pristine monoclinic HfO2(-111), surface Hf atom (bonded to 6 O, and to O of the adsorbate; 1.0 Å below the adsorbate-free surface's top heavy atom; one of 2 alike) beside intact adsorbed acetylacetone (enol), θ = 0.76 nm⁻² by r2SCAN ΔSCF on r2SCAN+rVV10 geometries (remark: its lab check passed, but had no case like this; at best metastable, as a reacted form is lower; less sure for a transition metal in a compound) → binding energy offset of the hafnium 4f7/2 photoemission peak from the substrate's own peak 0.06 eV, Hf 4f7/2 CLS in the initial-state approximation, relative to the substrate peak -0.05 eV, final-state term of ΔEB(Hf 4f7/2) relative to the substrate peak 0.11 eV